PbZn$_{2}$CdSe$_{2}$Te$_{2}$ (Cm) / r2SCAN meta-GGA (remark: doubtful: the cell and its end members may not have kept one structure) / alloy formation enthalpy from the Cm parent compounds PbCd$_{3}$Se$_{2}$Te$_{2}$ and PbZn$_{3}$Se$_{2}$Te$_{2}$ 1.604 meV/atom